chlorine-terminated Si(001) 2×1 surface, band of the symmetric Si-Cl stretch of Cl bonded to Si (mixed with the Ge-Si stretch of Si bonded to three Cl and Ge; one mode per cell) at the reacting site after the step SiCl2(g) + Cl* → SiCl3* (at a surface Ge atom next to Ge), 2.4 nm² cell by rev-vdW-DF2 (remark: the product may have lower forms) → d$_{avg}$ of the bonds involved in the stretching mode 2.052 angstrom
amorphous SiO$_{2}$ surface with 4.1 OH groups per nm², band of the Hf-N stretch of N bonded to two C and Hf (mixed with the skeletal bend at N bonded to two C and Hf; N-C stretch of CH2 bonded to C and N; the lower in wavenumber of 2 such; 2 modes per cell) at the reacting site before the step O-H* + O-Hf(NEtMe)3* → (O)2Hf(NEtMe)2* + HNEtMe (earlier: Hf(NEtMe)4 binds at O-H and loses NEtMe as HNEtMe), 1.5 nm² cell by r2SCAN+rVV10 (remark: one small patch, and a learned potential made the glass) → d$_{avg}$ of the bonds involved in the stretching mode 2.044 angstrom, Cartesian interatomic force constant along the bond 17.2 eV/Å², relative contribution of the named vibration to the band 33 %
β-Si$_{3}$N$_{4}$(0001) surface terminated with 6.0 NH$_{2}$ and 6.0 NH per nm², band of the C-O stretch of CO bonded to Ru (the lower in wavenumber of 2 such; one mode per cell) at the reacting site after the step Ru(chd)(CO)3 → Ru(chd)(CO)2* + CO (chd = 1,3-cyclohexadiene), 1.5 nm² cell by DFT (PBEsol) (remark: the product may have lower forms) → d$_{avg}$ of the bonds involved in the stretching mode 1.172 angstrom
amorphous InGaZnO$_{4}$ surface with 6.9 OH groups per nm², band of the O-H stretch of hydrogen-bonded OH bonded to Al and In (one mode per cell) at the reacting site before the step O-H* + O-AlCl2* → (O)2AlCl* + HCl (earlier: AlCl3 monomer binds at O-H and loses Cl as HCl), 1.2 nm² cell by r2SCAN+rVV10 (remark: one small patch, and a learned potential made the glass; other bonds also changed, which the equation doesn't show) → d$_{avg}$ of the bonds involved in the stretching mode 0.999 angstrom, Cartesian interatomic force constant along the bond 32.6 eV/Å², H···O hydrogen bond distance 1.63 angstrom
hydroxylated m-HfO$_{2}$($\bar{1}$11) with 2.3 terminal and 2.3 bridging OH groups per nm², band of the Hf-O stretch of OH bonded to two Hf (mixed with the bend of OH bonded to two Hf; one mode per cell) at the reacting site after the step O-H* + O-Hf(OH)3* → (O)2Hf(OH)2* + H2O (earlier: HfCl4 binds at O-H and loses Cl as HCl, then H2O replaces the grafted group's Cl with OH, releasing HCl (three times)), 1.3 nm² cell by r2SCAN+rVV10 (remark: the product may have lower forms) → d$_{avg}$ of the bonds involved in the stretching mode 2.046 angstrom, Cartesian interatomic force constant along the bond 13.5 eV/Å², relative contribution of the named vibration to the band 55 %
Ru(0001) (clean), band of the symmetric Si-C stretch of CH3 bonded to Ru and Si (one mode per cell) at the reacting site before the step Cl* + SiMe3* → SiMe3Cl (earlier: SiMe3Cl dissociates at its bond to Cl), 1.0 nm² cell by DFT (PBEsol) → d$_{avg}$ of the bonds involved in the stretching mode 1.927 angstrom
Mo(110) (clean), band of the C-C stretch of CH3 bonded to C (one mode per cell) at the reacting site before the step Et* + H* → C2H6 (earlier: C2H6 dissociates at a bond to H), 1.1 nm² cell by r2SCAN+rVV10 → d$_{avg}$ of the bonds involved in the stretching mode 1.518 angstrom, Cartesian interatomic force constant along the bond 16.9 eV/Å², relative contribution of the named vibration to the band 79 %